Boltzmann equation in r2SCAN gives Hf7B6CN2 [Cmmm] (remark: without scattering by electrons; metallic, and in good metals electrons carry most of the heat; the lattice part leaves out scattering by electrons, so may be too high) a direction-averaged lattice contribution to the thermal conductivity at 300 K from Boltzmann transport theory at the r2SCAN level of 23.63 W/(m·K).
HSE06+D3 predicts that Bi$_{2}$Sb$_{2}$S$_{3}$ [R$\bar{3}$m, rhombohedral] has a total magnetic moment per atom of 0.00 Bohr magnetons per atom.
DFT-r2SCAN gives magnesium platinum arsenide (MgPt$_{5}$As) [P4/mmm, tetragonal] a total magnetic moment per atom of 0.00 Bohr magnetons per atom.
DFT-r2SCAN predicts that Ti$_{2}$NbAl intermetallic [Cmcm, orthorhombic] has a ρ$_{calc}$ of 5.34 g/cm3, a formation energy with respect to competing phases of -11 meV per atom, an atomization energy per atom of 5.15 eV atom⁻¹ and a Fermi-level density of states of 0.70 per eV per atom.